tetragonal Cd₄TeS₃ [I-42m] / r²SCAN+rVV10 / bulk modulus 57 GPa
C-type GaP₃O₉ [Cc] / r²SCAN / bulk modulus 66 GPa
tetragonal Ba₂GdO₄ [I4/mmm] / r²SCAN / bulk modulus 89 GPa
fresnoite-type K₂V₃O₈ / r²SCAN / bulk modulus 42 GPa
monoclinic PtAu₂Sn₄ [C2/m] / r²SCAN+rVV10 / bulk modulus 93 GPa
Ca3Mo2O7 [Cc] / r²SCAN+U+rVV10 / bulk modulus 159 GPa
monoclinic Bi₂MnScO₆ [C2/c] / r²SCAN+U / bulk modulus 96 GPa
orthorhombic Y₂AlGe₃ [Pnma] / r²SCAN / bulk modulus 78 GPa
ScPt2In2 [P-3m1] / r²SCAN+rVV10 / bulk modulus 132 GPa
Pr2TeS [R3m] / r²SCAN+rVV10 / bulk modulus 75 GPa
orthorhombic BiPtTe [Pmn2₁] / r²SCAN+rVV10 / bulk modulus 97 GPa
CuMnHfS4 [Imma] / r²SCAN / bulk modulus 81 GPa
chalcopyrite AgInSe₂ [I-42d] / r²SCAN / bulk modulus 51 GPa; vs expt.: bulk modulus = 42 GPa (chalcopyrite)
monoclinic Ti₃V₂O₉ [C2/c] / r²SCAN+U / bulk modulus 219 GPa
ZnAlON [Pca21] / r²SCAN / bulk modulus 177 GPa
cubic YCu₆O₈Cl [Fm-3m] / r²SCAN / bulk modulus 157 GPa
cubic Pt₇Ga [Fm-3m] / r²SCAN / bulk modulus 255 GPa
monoclinic AgP₂ [P2₁/c] / r²SCAN / bulk modulus 72 GPa
tetragonal CoPdSn₄ [P4/mmm] / r²SCAN / bulk modulus 88 GPa
orthorhombic Ta₂NbC₃ [Immm] / r²SCAN / bulk modulus 330 GPa
SmZnPO [R-3m] / r²SCAN / bulk modulus 107 GPa
Mg4CuIn [C2/c] / r²SCAN / bulk modulus 45 GPa
SnSi2Te6 [C2/c] / r²SCAN+rVV10 / bulk modulus 20 GPa
NaV3O8 [P21/m] / r²SCAN+rVV10 / bulk modulus 61 GPa